When Li₂CN₂ (space group I4/mmm) (+0.5% biaxial strain in the (001) plane) is calculated with PBEsol, the direction-averaged hole mass mh (harmonic mean) is 1.110 m_0, the E_strain is 0.066 meV/atom and the mean in-plane stress σ∥ (positive = tensile) is 0.323 GPa.
When MgHg3S4 (space group P-43m) is calculated with TASK, the direction-averaged hole mass mh (harmonic mean) is 0.414 m_0.
We ran LDA+SOC on AlPGeS (space group P3m1) and found that its direction-averaged hole mass mh (harmonic mean) is 0.456 m_0.
We ran PBEsol on SrAl₂ZrO₆ (space group R32) (remark: doubtful) and found that its direction-averaged hole mass mh (harmonic mean) is 1.912 m_0.
We ran HISS on Tl₂MnSiS₄ (space group I4̄2m) (on the lattice of Tl2MnSiSe4) (remark: doubtful) and found that its direction-averaged hole mass mh (harmonic mean) is 1.023 m_0.
When Cs₂SnBrCl₃I₂ (space group Amm2) is calculated with r2SCAN, the direction-averaged hole mass mh (harmonic mean) is 0.877 m_0 and the E − E(Fmm2 ordering) is 6.100 meV/atom.
We ran TPSS on Sr2BiSbO4BrCl (space group Pm) and found that its direction-averaged hole mass mh (harmonic mean) is 1.566 m_0.
When LuHOSe (space group P2₁/m) is calculated with HSE12s (remark: doubtful), the direction-averaged hole mass mh (harmonic mean) is 0.723 m_0.
We ran r2SCAN on Ag2SiSe3 (space group Cc) (remark: doubtful) and found that its direction-averaged hole mass mh (harmonic mean) is 1.174 m_0.
When GaAlN₂ (space group Cm) (+1.5% biaxial strain in the (100) plane) is calculated with PBEsol, the direction-averaged hole mass mh (harmonic mean) is 0.528 m_0, the E_strain is 6.420 meV/atom and the mean in-plane stress σ∥ (positive = tensile) is 6.236 GPa.
When C2Cl4N3P (space group Cmcm) is calculated with MS0, the direction-averaged hole mass mh (harmonic mean) is 2.058 m_0.
When β-SnS (space group Cmcm) (-2% biaxial strain in the (010) plane) is calculated with LMBJ, the direction-averaged hole mass mh (harmonic mean) is 0.150 m_0. In experiments on unstrained SnS (orthorhombic, Pnma), the hole mass is 0.95 m_e (density-of-states).
We ran r2SCAN on CsInCdCl₆ (space group P312) (remark: doubtful) and found that its direction-averaged hole mass mh (harmonic mean) is 8.592 m_0.
We ran r2SCAN on LaBiO₄ (space group C2/c) (remark: doubtful) and found that its direction-averaged hole mass mh (harmonic mean) is 2.333 m_0.
When C₈H₂₀AuF₆N₄P (space group C2/m) is calculated with rVV10 (remark: doubtful), the direction-averaged hole mass mh (harmonic mean) is 3.596 m_0.
When ZrGeO₄ (space group I4̄m2) is calculated with r2SCAN (remark: doubtful), the direction-averaged hole mass mh (harmonic mean) is 4.668 m_0.
We ran rSCAN on scheelite-type YVO₄ (space group I4₁/a) (-4.5% uniaxial strain along [001]) (remark: doubtful) and found that its direction-averaged hole mass mh (harmonic mean) is 2.144 m_0.
When Cd₄OS₃ (space group Pmn2₁) (+3% uniaxial strain along [100]) is calculated with PBEsol, the direction-averaged hole mass mh (harmonic mean) is 0.284 m_0, the E_strain is 2.900 meV/atom and the uniaxial stress σ (positive in tension) is 1.411 GPa.
When Cu₂ZnSiO₄ (space group C2/m) is calculated with PBEsol (remark: doubtful), the direction-averaged hole mass mh (harmonic mean) is 2.051 m_0.
When AuInGeSe2S2 (space group C2) (+1.6% uniaxial strain along [100]) is calculated with GLLB-SC (remark: doubtful), the direction-averaged hole mass mh (harmonic mean) is 1.374 m_0.
When Ba₂La₂O₅ (space group P2₁/c) is calculated with r2SCAN (remark: doubtful), the direction-averaged hole mass mh (harmonic mean) is 3.991 m_0.
When Sr₂PbH₈ (space group C2/m) is calculated with PBEsol, the direction-averaged hole mass mh (harmonic mean) is 1.698 m_0.
We ran r2SCAN on In₃Ga₂P₂Sb₃ (space group C2) and found that its direction-averaged hole mass mh (harmonic mean) is 0.084 m_0.
When CO2 (space group Pbcn) is calculated with HSE06+D3 (remark: doubtful), the direction-averaged hole mass mh (harmonic mean) is 3.538 m_0.